Simulation summary

- ScB3N4 (Pm): PBEsol formation energy -1.1 eV per atom
- GaAlCuS3Br (Cm), +4.5% shear strain between [001] and [010]: PBEsol (remark: doubtful) static k value 8
- ordered NbAs0.25P0.75 (C2), +1.5% biaxial strain in the (001) plane: PET-OMat-S (machine-learned potential) energy relative to the unstrained structure 8.821 meV per atom, average in-plane normal stress (+ tensile, − compressive) 5.491 GPa
- Na3SH (Pm-3m): PET-OMat-S (machine-learned potential) Voigt–Reuss–Hill shear modulus 22.21 GPa, VRH-averaged elastic modulus E 53.00 GPa, elastic stiffness c11 61.52 GPa, elastic stiffness c12 12.38 GPa, elastic stiffness c44 20.77 GPa, Hill-averaged Poisson ratio 0.193
- Cu4PdZr (F-43m): HSE06 formation energy -0.3 eV per atom
- Pb2Pd (I4/mcm): r2SCAN calculated electronic band gap 0.0 eV [measured: band gap 0 eV (C16, a metal, no gap)]
- PbSiO4 (Cmmm), on the lattice of SnSiO4: WC calculated electronic band gap 1.0 eV
- SnSrO3 (C2/m), on the lattice of CaSnO3: G0W0+BSE refractive index at 589 nm including excitonic effects 1.933
- ZnAg3La4 (P4/mmm), at 8 GPa: rev-vdW-DF2 calculated electronic band gap 0.0 eV
- LiInTe2 (P-3m1), +1.5% uniaxial strain along [11-20]: SOGGA11-X calculated direct band gap 2.997 eV, energy relative to the unstrained structure 0.684 meV per atom, uniaxial stress σ (positive in tension) 0.566 GPa [measured: unstrained LiInTe2 (chalcopyrite, I-42d): band gap 1.46 eV]
- ScSi2 (P21/m): LDA electronic density of states near the Fermi level (within about 0.4 eV) 0.389 states/eV per atom
- Zn4Cd2SOTe4 (C2): r2SCAN reciprocal of the direction-averaged inverse hole effective mass 0.205 m_e, highest zone-center phonon frequency of the computed cell 368.1 cm⁻¹, mixing energy relative to CdZn2STe2 and CdZn2OTe2 in the Imm2 structure -2.819 meV per atom
- RhPdCa2 (Fm-3m): revTPSS electronic density of states near the Fermi level (within about 0.2 eV) 0.354 states/eV per atom
- MgZnAl (I4mm): PET-MAD-S 1.6 (machine-learned potential) frequency of the lowest Γ-point optical mode (negative values denote imaginary frequencies) 132.0 cm⁻¹
- PtSnHfSe6 (R3), -1.2% biaxial strain in the (0001) plane: rVV10 calculated electronic band gap 0.4 eV
- InGeSbS (P3m1), on the lattice of InGeAsS: LDA (VWN) (remark: doubtful: the gap is so narrow that the bands may be crossed or inverted) calculated electronic band gap 0.1 eV